Simulation summary

We ran MACE-MPA-0 (machine-learned potential) on LaNi2Al5 [Immm] and found that its average volume per atom is 17 A^3/atom.
We ran PET-MAD-S 1.6 (machine-learned potential) on MgLaPdSi2 [I-4m2] and found that its elastic stiffness constant C44 is 56.53 GPa, its Poisson's ratio ν_H in the Hill approximation is 0.260, its longitudinal acoustic velocity (polycrystalline average) is 5.103 km s⁻¹, its polycrystalline transverse sound velocity is 2.906 km s⁻¹ and its Θ_D (elastic) is 357.6 K.